Computed values

## In4AlAs5 in Cm, (010) surface, 8.6 Å film
DFT (PBE) results
mean distance to the nearest neighbour: 2.583 Å
distance between the film's outermost nuclei: 7.123 Å
shortest distance between two atoms: 2.459 Å

## GaAl4As3Sb2 in Cm, neutral Al_i, 30-atom supercell, referenced to the pure elements
PET-MAD-S 1.6 (machine-learned potential) results
formation energy: 2.1 eV

## Al2Cu in P-3m1, (11-20) face, 7.1 Å thick film
DFT (r2SCAN) results
mean distance to the nearest neighbour: 2.476 Å
distance between the film's outermost nuclei: 5.574 Å
shortest distance between two atoms: 2.439 Å

## BiSbSe3, P substituting for Se (next to 3 Sb) in a sheet, 1 in 21
DFT (PBEsol) results
lattice constant a: 4.036 Å
height between the outermost atoms: 6.965 Å
mean distance from the doped site to its 3 nearest neighbours: 2.627 Å
change in area per atom: -0.999 %

## MoAl2 in P4/mmm, neutral Al_Mo, aluminum-rich, 36 atoms/cell
DFT (PBE) results
formation energy: -0.5 eV

## VCoNiSi3 in R3m
DFT (LDA) results
remark: doubtful: it includes the strain energy of another functional's geometry
formation energy: -0.5 eV per atom

## GeHfO4 in P6_3mc
HSE06@PBE results
theoretical widest gap near the Fermi level: 6.208 eV
theoretical gap between filled and empty levels: 6.208 eV

## MgCdZn2O4 in Amm2
DFT (PBE) results
remark: doubtful
static dielectric constant: 10

## ZnCdIn4O8 in F-43m
DFT (PBE) results
volume: 14 Å³ per atom

## NbMoRu2 in P4/mmm, Mn_Nb, 1-in-8 replacement
DFT (PBE) results
density of states within about 0.4 eV of the Fermi level: 0.989 states/eV per atom

## ZrTiSi2 in Pmc2_1, (010) face, 10.3 Å thick film
SevenNet-l3i5 (machine-learned potential) results
surface energy: 2.0 J/m²

## NiFe, (110) slab, ~10 Å thick, outermost Fe replaced by Mn
DFT (PBE) results
density of states within about 0.2 eV of the Fermi level: 0.801 states/eV per atom
largest spin moment on one atom: 3.702 μB

## NbW3S4Se4 in Pm, neutral Se-on-W antisite (next to 2 S and 4 Se), 24-atom cell
PBE+D3(BJ) results
density of states within about 0.4 eV of the Fermi level: 0.398 states/eV per atom

## cubic BaSnO3 in Pm-3m, neutral Ba vacancy, 40-atom cell, from the pure elements
rSCAN results
remark: doubtful: it includes the strain energy of another functional's geometry
formation energy: 9.8 eV

## VWCo2Si2 in Pmc2_1, (010) face, 6.8 Å thick film
DFT (r2SCAN) results
density of states within about 0.2 eV of the Fermi level: 1.044 states/eV per atom

## IrCuAl2 in P63mc, (10-10) surface, 3.6 Å film
DFT (PBEsol) results
work function: 4.6 eV

## CoCu in P63/mmc
DFT (PBEsol) results
lowest optical phonon at the zone centre (negative if imaginary): 91.87 cm⁻¹

## Sn2Si3C5 in Cm, neutral v_Sn (site 1 of 2), cell size N_atoms = 30
DFT (PBE) results
mean outward shift of the defect site's first shell of neighbours: 0.076 Å
largest shift of a host atom: 0.188 Å

## MgHgSeTe in R3m
DFT (PBEsol) results
formation energy: -0.6 eV per atom

## AgInCuSn in Pmn2_1
PBEsol+D3(BJ) results
remark: doubtful: it includes the strain energy of another functional's geometry
formation energy: 0.1 eV per atom

## CoPtNi2Si4 in P2_1/m
DFT (PBE) results
lattice constant a: 5.242 Å
lattice constant b: 3.381 Å
lattice constant c: 11.66 Å
density: 7.776 g/cm³
mean distance to the nearest neighbour: 2.315 Å
β of the conventional cell: 90.20 °

## ZrTiInN in P-6m2, neutral In_Ti, cell size N_atoms = 32
r²SCAN+D3(BJ) results
density of states within about 0.4 eV of the Fermi level: 0.444 states/eV per atom

## Cd2HgSeTe2 in P3m1, (11-20) face, 9.0 Å thick film
HSEsol results
theoretical band gap: 1.7 eV

## GaSb3SeTe5 in Pm
DFT (PBE) results
mean distance from Sb to its 6 nearest neighbours: 3.053 Å

## Ti3NbAl2C2 in P3m1, (11-20) face, 7.7 Å thick film
PET-OMat-S (machine-learned potential) results
surface energy: 2.4 J/m²

## CoNiSi2 in Pmc21, (010) surface, 11.6 Å film
DFT (PBE) results
density of states within about 0.2 eV of the Fermi level: 0.505 states/eV per atom

## WSSe in R3m, ultrathin sheet, 4 ML
SCAN results
remark: doubtful
ionization energy: 3.4 eV

## gallium nitride, (110) slab, film thickness ~11 Å
DFT (PBE) results
electron affinity: 4.2 eV

## Ag9Ga2Sn in P-3, neutral Sn_Ga, 36-atom supercell, referenced to the pure elements
DFT (r2SCAN) results
formation energy: 0.1 eV

## Hf3ZrS5Se3 in Pm
r²SCAN+D3(BJ) results
lattice constant a: 8.707 Å
lattice constant b: 3.678 Å
lattice constant c: 8.809 Å
density: 6.037 g/cm³
mean distance to the nearest neighbour: 2.568 Å
β of the conventional cell: 93.22 °

## C49 titanium disilicide, (001) face, 3.6 Å thick film
DFT (r2SCAN) results
work function: 4.3 eV
expt.: TiSi2 (Fddd): work function 3.95 eV

## monoclinic hafnium oxide, (010) face, 7.7 Å thick film
DFT (PBEsol) results
ionization energy: 3.7 eV